{"compound": "Ge3Si2", "space_group": "R-3m", "system": "+2.4% biaxial strain in the (0001) plane", "method": "DFT (PBEsol)", "lattice strain perpendicular to the (0001) planes [%]": -0.889}
{"compound": "rhombohedral MnCdSe2", "space_group": "R-3m", "system": "+1.2% biaxial strain in the (0001) plane", "method": "DFT (PBEsol)", "lattice strain perpendicular to the (0001) planes [%]": -1.183}
{"compound": "trigonal Sn3S4Se2", "space_group": "P3m1", "system": "+2.4% biaxial strain in the (0001) plane", "method": "PBE+D3(BJ)", "lattice strain perpendicular to the (0001) planes [%]": -2.584}
{"compound": "InGa7P8", "space_group": "P3m1", "system": "+2% biaxial strain in the (0001) plane", "method": "DFT (LDA)", "lattice strain perpendicular to the (0001) planes [%]": -0.762}
{"compound": "CrWN2", "space_group": "P-6m2", "system": "-0.5% biaxial strain in the (0001) plane", "method": "DFT (PBEsol)", "remark": "doubtful", "lattice strain perpendicular to the (0001) planes [%]": 0.200}
{"compound": "rhombohedral NiCdO2", "space_group": "R-3m", "system": "+2.4% biaxial strain in the (0001) plane", "method": "DFT (PBE)", "lattice strain perpendicular to the (0001) planes [%]": -2.605}
{"compound": "InGa3Al2N6", "space_group": "R3", "system": "+1.5% biaxial strain in the (0001) plane", "method": "DFT (PBEsol)", "lattice strain perpendicular to the (0001) planes [%]": -0.852}
{"compound": "trigonal Sn7Si", "space_group": "P3m1", "system": "-0.75% biaxial strain in the (0001) plane", "method": "DFT (r2SCAN)", "lattice strain perpendicular to the (0001) planes [%]": 0.316}
{"compound": "hexagonal MoWN2", "space_group": "P6_3/mmc", "system": "-1.5% biaxial strain in the (0001) plane", "method": "DFT (r2SCAN)", "lattice strain perpendicular to the (0001) planes [%]": 0.825}
{"compound": "rhombohedral Ga2S3", "space_group": "R-3c", "system": "+3.6% biaxial strain in the (0001) plane", "method": "DFT (PBE)", "lattice strain perpendicular to the (0001) planes [%]": -2.176}
{"compound": "GaAlPSb", "space_group": "R3m", "system": "+2% biaxial strain in the (0001) plane", "method": "DFT (PBE)", "lattice strain perpendicular to the (0001) planes [%]": -0.867}
{"compound": "CdZnSe2", "space_group": "R3m", "system": "+2% biaxial strain in the (0001) plane", "method": "DFT (LDA)", "lattice strain perpendicular to the (0001) planes [%]": -1.564}
{"compound": "hexagonal PbV3", "space_group": "P6_3/mmc", "system": "+0.5% biaxial strain in the (0001) plane", "method": "DFT (r2SCAN)", "lattice strain perpendicular to the (0001) planes [%]": -0.331}
{"compound": "ZnGeN2", "space_group": "R3m", "system": "-0.8% biaxial strain in the (0001) plane", "method": "DFT (PBEsol)", "lattice strain perpendicular to the (0001) planes [%]": 0.428}
{"compound": "rhombohedral CdHgC2O6", "space_group": "R-3", "system": "+1.5% biaxial strain in the (0001) plane", "method": "DFT (PBE)", "lattice strain perpendicular to the (0001) planes [%]": -2.242}
{"compound": "Ge5Si2C", "space_group": "P3m1", "system": "-0.5% biaxial strain in the (0001) plane", "method": "DFT (LDA)", "lattice strain perpendicular to the (0001) planes [%]": 0.195}
{"compound": "hexagonal NbTa2HfN4", "space_group": "P-6m2", "system": "+1.2% biaxial strain in the (0001) plane", "method": "DFT (PBEsol)", "lattice strain perpendicular to the (0001) planes [%]": -0.601}
{"compound": "SiSn", "space_group": "P3m1", "system": "-0.5% biaxial strain in the (0001) plane", "method": "DFT (PBE)", "lattice strain perpendicular to the (0001) planes [%]": 0.191}
{"compound": "hexagonal NbTa2N3", "space_group": "P-6", "system": "-3.6% biaxial strain in the (0001) plane", "method": "DFT (PBE)", "lattice strain perpendicular to the (0001) planes [%]": 2.003}
{"compound": "trigonal Al4GaInSb6", "space_group": "P3m1", "system": "+1.6% biaxial strain in the (0001) plane", "method": "DFT (PBE)", "lattice strain perpendicular to the (0001) planes [%]": -0.783}
{"compound": "trigonal WNbSe4", "space_group": "P-3m1", "system": "-2.4% biaxial strain in the (0001) plane", "method": "r2SCAN+D3(BJ)", "lattice strain perpendicular to the (0001) planes [%]": 0.870}
{"compound": "rhombohedral BiSbSTe2", "space_group": "R3m", "system": "+2% biaxial strain in the (0001) plane", "method": "PBE+D3(BJ)", "lattice strain perpendicular to the (0001) planes [%]": -2.303}
{"compound": "trigonal AlGaN2", "space_group": "P3m1", "system": "+1.2% biaxial strain in the (0001) plane", "method": "DFT (PBE)", "lattice strain perpendicular to the (0001) planes [%]": -0.476}
{"compound": "trigonal ReSnS3Se", "space_group": "P3m1", "system": "-1.5% biaxial strain in the (0001) plane", "method": "PBE+D3(BJ)", "lattice strain perpendicular to the (0001) planes [%]": 0.721}
{"compound": "Al4HfZrC5", "space_group": "R3m", "system": "+1% biaxial strain in the (0001) plane", "method": "DFT (r2SCAN)", "lattice strain perpendicular to the (0001) planes [%]": -0.389}
{"compound": "MgZnSn2O6", "space_group": "R3", "system": "-1% biaxial strain in the (0001) plane", "method": "DFT (PBEsol)", "lattice strain perpendicular to the (0001) planes [%]": 0.858}
{"compound": "ZrSn4S10", "space_group": "P-3m1", "system": "+1.6% biaxial strain in the (0001) plane", "method": "PBE+D3(BJ)", "lattice strain perpendicular to the (0001) planes [%]": -1.299}
{"compound": "trigonal AlIn2SbAs2", "space_group": "P3m1", "system": "-1.6% biaxial strain in the (0001) plane", "method": "DFT (PBEsol)", "lattice strain perpendicular to the (0001) planes [%]": 0.972}
{"compound": "corundum-type In2O3", "space_group": "R-3c", "system": "+1.5% biaxial strain in the (0001) plane", "method": "DFT (PBEsol)", "lattice strain perpendicular to the (0001) planes [%]": -1.587}
{"compound": "rhombohedral Ge2TeSe", "space_group": "R3m", "system": "-2% biaxial strain in the (0001) plane", "method": "DFT (PBEsol)", "lattice strain perpendicular to the (0001) planes [%]": 2.059}
{"compound": "rhombohedral Ge2BiSbSe5", "space_group": "R3m", "system": "-0.5% biaxial strain in the (0001) plane", "method": "rev-vdW-DF2", "lattice strain perpendicular to the (0001) planes [%]": 0.459}
{"compound": "Co3Cu4Pt", "space_group": "P3m1", "system": "+1.6% biaxial strain in the (0001) plane", "method": "DFT (PBEsol)", "lattice strain perpendicular to the (0001) planes [%]": -1.142}